{"compound": "KErS2 (10-14)/ZnSe (110) junction", "method": "r2SCAN+rVV10 with HSE06 band edges", "remark": "4f levels left out", "valence band offset Ev(KErS2) − Ev(ZnSe) [eV]": -0.361, "conduction band offset Ec(KErS2) − Ec(ZnSe) [eV]": 0.496}
{"compound": "CrSBr (001)/AlInAs2 (112) [zincblende (110)] junction", "method": "r2SCAN+rVV10 with HSE06 band edges", "valence band offset Ev(CrSBr) − Ev(AlInAs2) [eV]": -1.27, "conduction band offset Ec(CrSBr) − Ec(AlInAs2) [eV]": -0.932}
{"compound": "rhombohedral Ga2O3 (01-12)/LiBr (110) junction", "method": "r2SCAN+rVV10 with HSE06 band edges", "valence band offset Ev(Ga2O3) − Ev(LiBr) [eV]": -0.945, "conduction band offset Ec(Ga2O3) − Ec(LiBr) [eV]": -2.44}
{"compound": "MgF2 (100)/In2Ge2O7 (111) junction, fit 2", "method": "r2SCAN+rVV10 with HSE06 band edges", "valence band offset Ev(MgF2) − Ev(In2Ge2O7) [eV]": -3.03, "conduction band offset Ec(MgF2) − Ec(In2Ge2O7) [eV]": 2.72}
{"compound": "CaGa2As2 (11-20)/CaB2O4 (101) junction", "method": "r2SCAN+rVV10 with HSE06 band edges", "valence band offset Ev(CaGa2As2) − Ev(CaB2O4) [eV]": 4.93, "conduction band offset Ec(CaGa2As2) − Ec(CaB2O4) [eV]": -1.89}
{"compound": "hexagonal BN (0001)/SrO (100) junction", "method": "r2SCAN+rVV10 with HSE06 band edges", "valence band offset Ev(BN) − Ev(SrO) [eV]": -2.18, "conduction band offset Ec(BN) − Ec(SrO) [eV]": -1.44}
{"compound": "Ba2BiSbO6 (10-11)/Al4C3 (0001) junction", "method": "r2SCAN+rVV10 with HSE06 band edges", "valence band offset Ev(Ba2BiSbO6) − Ev(Al4C3) [eV]": -0.507, "conduction band offset Ec(Ba2BiSbO6) − Ec(Al4C3) [eV]": 0.0517}
{"compound": "P-3m1 SrMg2As2(0001) on F-43m ZnS(110)", "method": "r2SCAN+rVV10 with HSE06 band edges", "valence band offset Ev(SrMg2As2) − Ev(ZnS) [eV]": 1.26, "conduction band offset Ec(SrMg2As2) − Ec(ZnS) [eV]": -0.282}
{"compound": "LuPO4 (110)/monoclinic ZrO2 (110) junction", "method": "r2SCAN+rVV10 with HSE06 band edges", "valence band offset Ev(LuPO4) − Ev(ZrO2) [eV]": -1.49, "conduction band offset Ec(LuPO4) − Ec(ZrO2) [eV]": 1.60}
{"compound": "KNdS2 (0001)/BaSnO3 (100) junction, fit 2", "method": "r2SCAN+rVV10 with HSE06 band edges", "remark": "4f levels left out", "valence band offset Ev(KNdS2) − Ev(BaSnO3) [eV]": 1.99, "conduction band offset Ec(KNdS2) − Ec(BaSnO3) [eV]": 2.48}
{"compound": "InOF (101)/KDyS2 (10-14) junction", "method": "r2SCAN+rVV10 with HSE06 band edges", "remark": "4f levels left out", "valence band offset Ev(InOF) − Ev(KDyS2) [eV]": -2.40, "conduction band offset Ec(InOF) − Ec(KDyS2) [eV]": -2.42}
{"compound": "Rb3AuO (100)/GaAs (100) junction, fit 2", "method": "r2SCAN+rVV10 with HSE06 band edges", "valence band offset Ev(Rb3AuO) − Ev(GaAs) [eV]": -0.805, "conduction band offset Ec(Rb3AuO) − Ec(GaAs) [eV]": -1.14}
{"compound": "R-3m Sb2Te3(0001) on Fm-3m MgO(100)", "method": "r2SCAN+rVV10 with HSE06 band edges", "valence band offset Ev(Sb2Te3) − Ev(MgO) [eV]": 1.59, "conduction band offset Ec(Sb2Te3) − Ec(MgO) [eV]": -4.89}
{"compound": "CuCrO2 (1-102)/ZnAl2Te4 (100) junction", "method": "r2SCAN+rVV10 with HSE06 band edges", "valence band offset Ev(CuCrO2) − Ev(ZnAl2Te4) [eV]": 0.630, "conduction band offset Ec(CuCrO2) − Ec(ZnAl2Te4) [eV]": 1.69}
{"compound": "RbYS2 (0001)/InP (111)A junction, fit 3", "method": "r2SCAN+rVV10 with HSE06 band edges", "valence band offset Ev(RbYS2) − Ev(InP) [eV]": 0.810, "conduction band offset Ec(RbYS2) − Ec(InP) [eV]": 2.65}
{"compound": "P-4m2 CdZnTe2(100) [zincblende (110)] on P42/mnm CoF2(100)", "method": "r2SCAN+rVV10 with HSE06 band edges", "valence band offset Ev(CdZnTe2) − Ev(CoF2) [eV]": 1.99, "conduction band offset Ec(CdZnTe2) − Ec(CoF2) [eV]": -1.45}
{"compound": "AlInN2 (010) [wurtzite (10-10)]/Cu2CdSiSe4 (110) junction", "method": "r2SCAN+rVV10 with HSE06 band edges", "valence band offset Ev(AlInN2) − Ev(Cu2CdSiSe4) [eV]": -0.534, "conduction band offset Ec(AlInN2) − Ec(Cu2CdSiSe4) [eV]": 0.407}
{"compound": "PrNbO4 (010)/NaNO3 (10-11) junction", "method": "r2SCAN+rVV10 with HSE06 band edges", "remark": "4f levels left out", "valence band offset Ev(PrNbO4) − Ev(NaNO3) [eV]": 0.294, "conduction band offset Ec(PrNbO4) − Ec(NaNO3) [eV]": 0.402}
{"compound": "AgAlS2 (101)/HfGeTe4 (010) junction", "method": "r2SCAN+rVV10 with HSE06 band edges", "valence band offset Ev(AgAlS2) − Ev(HfGeTe4) [eV]": -1.35, "conduction band offset Ec(AgAlS2) − Ec(HfGeTe4) [eV]": 1.19}
{"compound": "Fdd2 Ba3P4(010) on Pmn21 Cu2CdSiS4(010)", "method": "r2SCAN+rVV10 with HSE06 band edges", "valence band offset Ev(Ba3P4) − Ev(Cu2CdSiS4) [eV]": 1.47, "conduction band offset Ec(Ba3P4) − Ec(Cu2CdSiS4) [eV]": 0.178}
{"compound": "BaZnO2 (0001)/Sb2Te3 (0001) junction", "method": "r2SCAN+rVV10 with HSE06 band edges", "valence band offset Ev(BaZnO2) − Ev(Sb2Te3) [eV]": -1.67, "conduction band offset Ec(BaZnO2) − Ec(Sb2Te3) [eV]": 2.10}
{"compound": "BeTe (100)/Sr3Ti2O7 (001) junction", "method": "r2SCAN+rVV10 with HSE06 band edges", "valence band offset Ev(BeTe) − Ev(Sr3Ti2O7) [eV]": 3.04, "conduction band offset Ec(BeTe) − Ec(Sr3Ti2O7) [eV]": 1.98}
{"compound": "SrO2 (001)/Ge2Sb2Te5 (0001) junction", "method": "r2SCAN+rVV10 with HSE06 band edges", "valence band offset Ev(SrO2) − Ev(Ge2Sb2Te5) [eV]": -1.51, "conduction band offset Ec(SrO2) − Ec(Ge2Sb2Te5) [eV]": 2.86}
{"compound": "I-4 Cu2ZnGeTe4(001) on F-43m InAs(100)", "method": "r2SCAN+rVV10 with HSE06 band edges", "valence band offset Ev(Cu2ZnGeTe4) − Ev(InAs) [eV]": 0.329, "conduction band offset Ec(Cu2ZnGeTe4) − Ec(InAs) [eV]": 0.428}
{"compound": "CaTiO3 (001)/GaAs (110) junction", "method": "r2SCAN+rVV10 with HSE06 band edges", "valence band offset Ev(CaTiO3) − Ev(GaAs) [eV]": -3.66, "conduction band offset Ec(CaTiO3) − Ec(GaAs) [eV]": -1.04}
{"compound": "PbI2 (0001) [4H polytype]/BeO (10-10) junction", "method": "r2SCAN+rVV10 with HSE06 band edges", "valence band offset Ev(PbI2) − Ev(BeO) [eV]": 1.97, "conduction band offset Ec(PbI2) − Ec(BeO) [eV]": -5.43}
{"compound": "TeO2 (100)/RbYS2 (11-20) junction", "method": "r2SCAN+rVV10 with HSE06 band edges", "valence band offset Ev(TeO2) − Ev(RbYS2) [eV]": -0.795, "conduction band offset Ec(TeO2) − Ec(RbYS2) [eV]": 0.109}
{"compound": "Ba2SnO4 (001)/Ag3PO4 (100) junction", "method": "r2SCAN+rVV10 with HSE06 band edges", "valence band offset Ev(Ba2SnO4) − Ev(Ag3PO4) [eV]": -0.479, "conduction band offset Ec(Ba2SnO4) − Ec(Ag3PO4) [eV]": 2.17}
{"compound": "R-3 ZnGeO3(0001) on Pnma TlAgTe(001)", "method": "r2SCAN+rVV10 with HSE06 band edges", "valence band offset Ev(ZnGeO3) − Ev(TlAgTe) [eV]": -2.69, "conduction band offset Ec(ZnGeO3) − Ec(TlAgTe) [eV]": 0.896}
{"compound": "CaSc2O4 (001)/ZrSe2 (0001) junction", "method": "r2SCAN+rVV10 with HSE06 band edges", "valence band offset Ev(CaSc2O4) − Ev(ZrSe2) [eV]": -0.934, "conduction band offset Ec(CaSc2O4) − Ec(ZrSe2) [eV]": 3.42}
{"compound": "InGaAs2 (100) [zincblende (110)]/PbTe (100) junction", "method": "r2SCAN+rVV10 with HSE06 band edges", "valence band offset Ev(InGaAs2) − Ev(PbTe) [eV]": 0.0132, "conduction band offset Ec(InGaAs2) − Ec(PbTe) [eV]": 0.187}
{"compound": "LuPO4 (100)/InN (10-10) junction", "method": "r2SCAN+rVV10 with HSE06 band edges", "valence band offset Ev(LuPO4) − Ev(InN) [eV]": -2.82, "conduction band offset Ec(LuPO4) − Ec(InN) [eV]": 4.78}